Computed values

HSE06 hybrid DFT gives Y at the Zr position adjacent to La at the Zr position in monoclinic ZrO2 [P21/c, #14] (charge -1, spin 1/2, about C1 symmetry, nucleus: Zr with 7 O at 2.04 to 2.34 Å, 4.02 Å from the atom with the most spin) (remark: this charge is never the stable one; the isotropic part is numerically unsure by about 3 MHz; the isotropic part lacks core polarization) a ⁹¹Zr Fermi contact term A_iso of -8.44 MHz.